According to PBE+D3(BJ), GaVS₂Se₂ (P2/m, No. 10) has a shortest distance from V to its first shell of neighbours of 2.344 Å and a longest distance from V to its first shell of neighbours of 2.485 Å.
At the DFT (PBEsol) level, NaLiV₂Se₄ (P2/m, No. 10) shows a shortest distance from V to its first shell of neighbours of 2.516 Å and a longest distance from V to its first shell of neighbours of 2.600 Å.